[LAK] WSeTe (P6_3mc), neutral tungsten vacancy, pure-element reservoirs, 24-atom supercell (remark: doubtful: it includes the strain energy of another functional's geometry): defect formation enthalpy ΔH_f = 3.0 eV
[MACE-MPA-0 (machine-learned potential)] NbVGa6 (C2/m), neutral gallium vacancy (next to 8 Ga, 3 Nb and 1 V), pure-element reservoirs, 24-atom supercell: defect formation enthalpy ΔH_f = 0.9 eV
[DFT-PBE] IrPtO4 (P-3m1), neutral Pt vacancy, 24-atom cell, from the pure elements (remark: doubtful: it includes the strain energy of another functional's geometry): defect formation enthalpy ΔH_f = 3.5 eV
[MACE-MPA-0 (machine-learned potential)] CoPt2NiSi4 (Pm), neutral cobalt on the platinum site (next to 2 Co, 2 Pt and 6 Si), pure-element reservoirs, 32-atom supercell: defect formation enthalpy ΔH_f = 0.4 eV